Simulation summary

Task: estimate the r²SCAN+rVV10//rev-vdW-DF2 result for HF/IrAl(110) with mixed Al/Ir termination (remark: the same calculation in rev-vdW-DF2 missed its lab check on binding energies).
Answer: free energy of adsorption with harmonic vibrational contributions at 200 °C and 10 Pa 0.68 eV, free energy of adsorption with harmonic vibrational contributions at 300 °C and 10 Pa 0.88 eV and free energy of adsorption with harmonic vibrational contributions at 400 °C and 10 Pa 1.08 eV